Calculated properties

[r2SCAN+rVV10] monoclinic GaIn7S8 (Pm), (10-1)-oriented surface (remark: perhaps lowered by a distortion): surface energy γ = 0.64 J/m^2
[DFT-r2SCAN] monoclinic Ba2Ca3O9 (C2), (40-3)-oriented surface: surface energy γ = 0.58 J/m^2
[DFT-r2SCAN] monoclinic Lu2NiSi6 (C2/m), (40-1)-oriented surface, NM calculation: surface energy γ = 1.56 J/m^2
[r2SCAN+rVV10] triclinic Sb2Se3Te (P1), (20-1)-oriented surface: surface energy γ = 0.20 J/m^2
[DFT-r2SCAN] WPN (P3m1), (11-20) surface: surface energy γ = 2.72 J/m^2
[r2SCAN+rVV10] triclinic F8S (P-1), (1-10)-oriented surface: surface energy γ = 0.08 J/m^2
[DFT-r2SCAN] monoclinic Al6GeMgP8 (Pm), (001)-oriented surface: surface energy γ = 0.83 J/m^2
[r2SCAN+rVV10] triclinic As2Ge3Sr16Te7 (P1), (11-2)-oriented surface (remark: may be polar): surface energy γ = 0.71 J/m^2
[r2SCAN+rVV10] trigonal AlLaN2 (P3121), (02-21)-oriented surface (remark: may be polar): surface energy γ = 1.98 J/m^2
[DFT-r2SCAN] GaAl3P4 (P3m1), (11-21) surface (remark: may be polar): surface energy γ = 1.15 J/m^2
[DFT-r2SCAN] C14 HfAl2 (P63/mmc), (11-22) surface: surface energy γ = 1.81 J/m^2
[DFT-r2SCAN] cubic O7Pt2Sc2 (Fd-3m), (110)-oriented surface: surface energy γ = 1.78 J/m^2
[r2SCAN+rVV10] monoclinic AlAs2Ca3LiSe2 (P2/m), (113)-oriented surface: surface energy γ = 0.73 J/m^2
[DFT-r2SCAN] AgInP2O7 (P21/c), (100) surface: surface energy γ = 0.53 J/m^2
[r2SCAN+rVV10] monoclinic F8O5Sc6 (Cm), (40-1)-oriented surface: surface energy γ = 0.54 J/m^2
[DFT-r2SCAN] Hf2MnAl3 (R-3m), (21-31) surface: surface energy γ = 2.05 J/m^2
[DFT-r2SCAN] trigonal BiLa7O48Sb8Ti8 (P312), (10-10)-oriented surface (remark: may be polar): surface energy γ = 1.52 J/m^2
[DFT-r2SCAN] eta-phase (Nb3Ni2Si), (111)-oriented surface, NM calculation: surface energy γ = 2.64 J/m^2
[r2SCAN+rVV10] monoclinic CsGaIn2Te3Th3 (Cm), (001)-oriented surface: surface energy γ = 0.28 J/m^2
[DFT-r2SCAN] C40 Si2Ta (P6422), (20-21)-oriented surface: surface energy γ = 2.32 J/m^2
[r2SCAN+rVV10] tetragonal SnTe20Zn19 (I-4), (101)-oriented surface: surface energy γ = 0.53 J/m^2
[DFT-r2SCAN] rock-salt CrN (Fm-3m), (210) surface: surface energy γ = 2.46 J/m^2
[DFT-r2SCAN] BaNi2P4 (Fddd), (013) surface, no spin: surface energy γ = 0.66 J/m^2
[r2SCAN+rVV10] trigonal La2O3Y (P-3m1), (10-13)-oriented surface: surface energy γ = 1.26 J/m^2
[r2SCAN+rVV10] tetragonal AuCs2H2 (P4/mnc), (112)-oriented surface: surface energy γ = 0.24 J/m^2
[DFT-r2SCAN] tetragonal CaIr2Si2 (P4/nmm), (100)-oriented surface: surface energy γ = 1.64 J/m^2
[DFT-r2SCAN] orthorhombic GePtSc (Pnma), (201)-oriented surface: surface energy γ = 1.47 J/m^2
[r2SCAN+rVV10] trigonal In8Te (P-3m1), (01-11)-oriented surface: surface energy γ = 0.52 J/m^2
[DFT-r2SCAN] hexagonal Cu3Nb7O19 (P63/m), (10-13)-oriented surface (remark: may be polar): surface energy γ = 1.13 J/m^2
[DFT-r2SCAN] triclinic Sn2(AsO4)(PO4)(OH)2·2H2O (P-1), (01-2)-oriented surface: surface energy γ = 0.61 J/m^2
[DFT-r2SCAN] monoclinic AgAlNi2O6 (C2/m), (001)-oriented surface, NM calculation: surface energy γ = 0.58 J/m^2
[DFT-r2SCAN] monoclinic Si2W (C2/c), (13-1)-oriented surface: surface energy γ = 2.09 J/m^2